A Si atom (bonded to 3 O at 1.64 Å and 1 Si at 2.41 Å; 1.4 Å from the defect's centre; 2.6 Å into the amorphous SiO2 from the interface at the Si face (0001) of 4H-SiC) at an O vacancy (charge +2; 2.7 Å into the amorphous SiO2 from the interface at the Si face (0001) of 4H-SiC) in a stack of SiO2/4H-SiC stack with (0001) and (000-1) interfaces was studied in r²SCAN ΔSCF on HSE06 geometries (remark: atoms' shifts narrowly missed their lab check; one small model of the interface; the frozen core made Si's shifts 12% too large in test molecules; not converged with the cell's size), where its Si 2p CLS vs. the same atom with the defect absent equals -0.26 eV.
A Si atom (bonded to 4 Si at 2.34 to 2.43 Å; 2.3 Å from the defect's centre; 2.0 Å into the Si from the interface) at a Si vacancy (charge -1; spin moment 1 μB; 3.4 Å into the Si from the interface) in a stack of pseudomorphic Si0.5Ge0.5/Si(001) was studied in PBEsol ΔSCF on HSE06 geometries (remark: atoms' shifts narrowly missed their lab check; one small model of the interface; the mean of any spin-split line; atoms move off their sites; the frozen core made Si's shifts 12% too large in test molecules; includes this model's interface dipole), where its Si 2p binding energy minus its average over interior sites of the Si0.5Ge0.5 without the defect equals -0.35 eV.
A Si atom (bonded to 3 O at 1.65 to 1.67 Å and 1 Si at 2.38 Å; 1.4 Å from the defect's centre; 1.6 Å into the amorphous SiO2 from the interface) at an O vacancy (charge 0; 0.4 Å into the amorphous SiO2 from the interface) in a stack of SiO2 on Si3N4 was studied in HSE06 ΔSCF (remark: atoms' shifts narrowly missed their lab check; one small model of the interface; the frozen core made Si's shifts 12% too large in test molecules; includes this model's interface dipole), where its silicon 2p binding energy minus its average over the interior of the amorphous Si3N4 lacking the defect equals 1.10 eV.
Within r²SCAN ΔSCF on HSE06 geometries, a Si atom (bonded to 1 F at 1.58 Å, 2 O at 1.64 to 1.66 Å and 1 N at 1.76 Å; bonded to the added F; 2.5 Å into the amorphous Si4O5N2 from the interface) at an O vacancy with added 2 F (charge 0; 1.5 Å into the amorphous Si4O5N2 from the interface) in a stack of Si4O5N2/Si(001) (remark: atoms' shifts narrowly missed their lab check; one small model of the interface; the frozen core made Si's shifts 12% too large in test molecules) is found to have a Si 2p CLS vs. the same atom with the defect absent of 0.39 eV.
The La–Si complex (LaZr–SiZr) in monoclinic ZrO2 (charge -1, atom: Si with 4 O at 1.63 to 1.69 Å, part of the defect) was studied in HSE06 ΔSCF on r²SCAN geometries (remark: such values missed their lab check; the frozen core may make Si's shifts 10 to 20% too large), where its Si 2p core-level binding energy shift relative to substitutional Si on the Zr site in charge state 0 equals -0.41 eV.
Within HSE06 ΔSCF on r²SCAN geometries, the Y–H complex (Y_{Hf}–H_{i}) in hafnon (HfSiO4) (charge 0, atom: Si with 4 O at 1.60 to 1.69 Å, 2.2 Å from the defect) (remark: such values missed their lab check; the frozen core may make Si's shifts 10 to 20% too large) is found to have a Si 2p binding energy shift with respect to the pristine bulk of 0.58 eV.
C on Si's site next to S on C's site in 4H-SiC (space group P63mc) (4H polytype, charge 0, on the C site with 4 Si at 1.88 to 1.90 Å and the Si site with 4 C at 1.88 to 1.89 Å, atom: Si with 3 C at 1.85 Å and 1 S at 2.14 Å, 2.1 Å from the defect) was studied in r²SCAN ΔSCF (remark: such values missed their lab check; the frozen core may make Si's shifts 10 to 20% too large), where its Si 2p XPS chemical shift vs. the equivalent site in the defect-free crystal equals 0.46 eV, its Si 2p binding energy minus its site-averaged value in the defect-free lattice equals 0.48 eV, its Si 2p BE shift due to initial-state effects, relative to the same lattice site in the pristine bulk equals 0.48 eV and its ΔEB(Si 2p) due to final-state effects (vs. the same site in the pristine host) equals -0.02 eV.
Within HSE06 ΔSCF, a Si atom (bonded to 4 Si at 2.36 to 2.39 Å; 5.6 Å from the defect's centre; 1.8 Å into the Si from the Si/SiO2 interface at the channel's upper face) at interstitial H (charge -1; 1.4 Å into the amorphous SiO2 from the Si/SiO2 interface at the channel's upper face) in a stack of HfO2/SiO2 on Si(001) (remark: atoms' shifts narrowly missed their lab check; one small model of the interface; the frozen core made Si's shifts 12% too large in test molecules) is found to have a Si 2p CLS vs. the same atom with the defect absent of -0.30 eV.
Within HSE06 ΔSCF, a Si atom (bonded to 1 O at 1.69 Å, 1 S at 2.04 Å, 1 Si at 2.31 Å and 1 Ge at 2.32 Å; bonded to the added S; 0.7 Å into the Si0.75Ge0.25 from the Si0.75Ge0.25/SiO2 interface at the channel's upper face) at a Si dangling bond (backed by one Ge, one O and one Si) with added S (charge -1; 0.2 Å into the Si0.75Ge0.25 from the Si0.75Ge0.25/SiO2 interface at the channel's upper face) in a stack of HfO2 with an interfacial layer of SiO2 on Si0.75Ge0.25(001) strained to match silicon (remark: atoms' shifts narrowly missed their lab check; one small model of the interface; the alloy is an ordered stand-in; the frozen core made Si's shifts 12% too large in test molecules) is found to have a Si 2p CLS vs. the same atom with the defect absent of -0.67 eV.
Within PBEsol ΔSCF on HSE06 geometries, a Si atom (bonded to 1 H at 1.48 Å and 3 Si at 2.34 to 2.35 Å; bonded to the added H; 5.0 Å into the Si from the interface) at a Si vacancy with added 4 H (charge 0; 3.4 Å into the Si from the interface) in a stack of SiO2 on (001) silicon (model 3) (remark: atoms' shifts narrowly missed their lab check; one small model of the interface; the frozen core made Si's shifts 12% too large in test molecules) is found to have a Si 2p CLS vs. the same atom with the defect absent of -0.13 eV, a Si 2p initial-state shift referenced to the same atom without the defect of -0.29 eV and a final-state relaxation contribution to the Si 2p BE shift vs. the same atom with no defect of 0.16 eV.
A Si atom (bonded to 4 N at 1.69 to 1.79 Å; 2.8 Å from the defect's centre; 3.1 Å into the amorphous Si3N4 from the interface) at interstitial H (charge +1; 4.2 Å into the amorphous Si3N4 from the interface) in a stack of Si3N4/Si(001) was studied in r²SCAN ΔSCF on HSE06 geometries (remark: atoms' shifts narrowly missed their lab check; one small model of the interface; the frozen core made Si's shifts 12% too large in test molecules), where its Si 2p CLS vs. the same atom with the defect absent equals 0.37 eV.